Simulation summary

Task: estimate the scalar-relativistic r2SCAN result for a pair of neutral He and Sr atoms in vacuum (unrestricted formalism, lowest electronic state obtained).
Answer: difference between the numbers of majority- and minority-spin electrons at 2.2 Å 0.00, difference between the numbers of majority- and minority-spin electrons at 2.4 Å 0.00, difference between the numbers of majority- and minority-spin electrons at 2.6 Å 0.00, difference between the numbers of majority- and minority-spin electrons at 2.8 Å 0.00, difference between the numbers of majority- and minority-spin electrons at 3 Å 0.00 and difference between the numbers of majority- and minority-spin electrons at 3.25 Å 0.00

Q: What does scalar-relativistic r2SCAN give for a pair of neutral O and La atoms in vacuum (unrestricted formalism, lowest electronic state obtained)?
A: The difference between the numbers of majority- and minority-spin electrons at 0.6 Å is 1, the difference between the numbers of majority- and minority-spin electrons at 0.7 Å is 1, the difference between the numbers of majority- and minority-spin electrons at 0.8 Å is 1, the difference between the numbers of majority- and minority-spin electrons at 0.9 Å is 1, the difference between the numbers of majority- and minority-spin electrons at 1 Å is 1 and the difference between the numbers of majority- and minority-spin electrons at 1.1 Å is 1.

Task: estimate the scalar-relativistic r2SCAN result for an isolated pair of neutral Cr and Hf atoms (lowest electronic state found, spin-unrestricted) (remark: spin-contaminated, so the true ground state's may differ).
Answer: difference between the numbers of majority- and minority-spin electrons at 1.8 Å 2 and difference between the numbers of majority- and minority-spin electrons at 2 Å 4

Task: estimate the scalar-relativistic ωB97M-V result for a pair of neutral He and W atoms in vacuum (unrestricted formalism, lowest electronic state obtained) (remark: unlike r2SCAN's).
Answer: difference between the numbers of majority- and minority-spin electrons at 0.6 Å 0.00, difference between the numbers of majority- and minority-spin electrons at 0.7 Å 0.00, difference between the numbers of majority- and minority-spin electrons at 0.8 Å 0.00, difference between the numbers of majority- and minority-spin electrons at 0.9 Å 0.00, difference between the numbers of majority- and minority-spin electrons at 1.6 Å 4 and difference between the numbers of majority- and minority-spin electrons at 1.8 Å 4

Task: estimate the scalar-relativistic CCSD(T) result for a pair of neutral Y and Rh atoms in vacuum (unrestricted formalism, lowest electronic state obtained) (remark: unlike r2SCAN's).
Answer: difference between the numbers of majority- and minority-spin electrons at 0.5 Å 0.00 and difference between the numbers of majority- and minority-spin electrons at 0.7 Å 0.00

Q: What does scalar-relativistic r2SCAN give for a pair of neutral Ca and Ag atoms in vacuum (unrestricted formalism, lowest electronic state obtained)?
A: The difference between the numbers of majority- and minority-spin electrons at 1.2 Å is 1, the difference between the numbers of majority- and minority-spin electrons at 1.3 Å is 1, the difference between the numbers of majority- and minority-spin electrons at 1.4 Å is 1, the difference between the numbers of majority- and minority-spin electrons at 1.5 Å is 1, the difference between the numbers of majority- and minority-spin electrons at 1.6 Å is 1 and the difference between the numbers of majority- and minority-spin electrons at 1.8 Å is 1.

Q: What does scalar-relativistic Hartree-Fock give for a pair of neutral Kr and Ru atoms in vacuum (unrestricted formalism, lowest electronic state obtained) (remark: unlike r2SCAN's)?
A: The difference between the numbers of majority- and minority-spin electrons at 0.3 Å is 2, the difference between the numbers of majority- and minority-spin electrons at 0.4 Å is 0.00, the difference between the numbers of majority- and minority-spin electrons at 2 Å is 4 and the difference between the numbers of majority- and minority-spin electrons at 2.2 Å is 4.

Task: estimate the scalar-relativistic PBE0 result for a pair of neutral Ni and Zn atoms in vacuum (unrestricted formalism, lowest electronic state obtained) (remark: unlike r2SCAN's).
Answer: difference between the numbers of majority- and minority-spin electrons at 0.8 Å 4